Calculated properties

NHNH/Mo(321) was studied in detailed balance with unit sticking on RPBE//rev-vdW-DF2 (remark: the same calculation in rev-vdW-DF2 missed its lab check on binding energies), where its log10 of the desorption rate constant in s⁻¹ (200 °C) equals -10.6, its log10 of the desorption rate constant in s⁻¹ (300 °C) equals -5.7 and its log10 of the desorption rate constant in s⁻¹ (400 °C) equals -2.4.
Within detailed balance with unit sticking on optB88-vdW//rev-vdW-DF2, CHCCCH/Ru(10-15) (remark: the same calculation in rev-vdW-DF2 missed its lab check on binding energies) is found to have a log10 of the desorption rate constant in s⁻¹ (200 °C) of -31.3, a log10 of the desorption rate constant in s⁻¹ (300 °C) of -22.7 and a log10 of the desorption rate constant in s⁻¹ (400 °C) of -16.7.
AlH3(N(CH3)3) adsorbed on Ir(111) was studied in detailed balance with unit sticking on RPBE//rev-vdW-DF2 (remark: the same calculation in rev-vdW-DF2 missed its lab check on binding energies), where its log10 of the desorption rate constant in s⁻¹ (200 °C) equals -17.1, its log10 of the desorption rate constant in s⁻¹ (300 °C) equals -11.2 and its log10 of the desorption rate constant in s⁻¹ (400 °C) equals -7.0.
Within detailed balance with unit sticking on optB88-vdW//rev-vdW-DF2, O2 on Si-terminated h-MoSi2(10-11) (remark: the same calculation in rev-vdW-DF2 missed its lab check on binding energies) is found to have a log10 of the desorption rate constant in s⁻¹ (200 °C) of -14.1, a log10 of the desorption rate constant in s⁻¹ (300 °C) of -8.8 and a log10 of the desorption rate constant in s⁻¹ (400 °C) of -5.1.